1. Ba3Ca (11-20) [P-6m2], 8.4 Å film: WC (remark: doubtful: a label or description may not fit the structure that was computed) electron work function 2.34 eV
2. Nb4Pt5Sn5 [I-4]: HSE06 calculated maximum gap around the Fermi energy 1.298 eV, calculated occupied-unoccupied gap 1.298 eV
3. InMnF3 (010) [Ama2], 13.5 Å film: PBEsol (remark: not the ground state) mean nearest-neighbour distance 2.089 Å, separation of the film's two opposite outermost atomic planes 11.03 Å, closest atom–atom distance 1.960 Å
4. InS [Pnnm], substitutional Rh impurity at the S site (RhS), 1 in 16: HSE06 substitution energy 2.83 eV
5. TiTaO4 [P2/c], (001) surface, 7.5 Å film: v2-sregTM net magnetization 0.17 μB/atom
6. Sr4Ag [R-3m]: r²SCAN mean density of states in a window of roughly ±0.4 eV centred on E_F 1.016 states/eV per atom
7. ferroelectric LiNbO3, substitutional Te impurity at the Li site (TeLi), 1 in 8: r²SCAN+D3(BJ) (remark: doubtful: it includes the strain energy of another functional's geometry) substitution energy 8.75 eV
8. Ge6SnSe8, neutral Sn antisite on the Se site (SnSe) (next to 2 Ge and 1 Sn) in a sheet, 30-atom cell: PBEsol IP 4.92 eV
9. SrCa2Cu2 [P4/mbm], K substituting for Sr, 1 in 6: PET-OMat-S (machine-learned potential) substitution energy 0.73 eV
10. HfTiTa2Ge2 [I4mm]: HSE06 (remark: doubtful: it includes the strain energy of another functional's geometry) formation energy per atom -0.59 eV/atom
11. MgCu3Zn9 [P-1]: LDA mean density of states in a window of roughly ±0.4 eV centred on E_F 0.277 states/eV per atom
12. YIr3 [C2/m], (100) surface, 12.9 Å film: HSE06 electron work function 4.32 eV